Formula & System & Theory & Remark & C_Q (e²qQ/h) of ¹⁷O [MHz] & EFG tensor asymmetry \\
\hline
amorphous InGaZnO4 & O atom (bonded to 2 In and 1 Ga; 3.86 Å from the defect) at an O vacancy (charge +2; the missing O was bonded to 1 In, 1 Ga and 2 Zn; nearest metals Zn at 2.2 Å, Zn at 2.4 Å, In at 2.4 Å, Ga at 3.0 Å and In at 3.6 Å) & r²SCAN & such values missed their lab check; a learned potential made the glass; includes a lasting rearrangement of the glass & 4.88 & 0.20 \\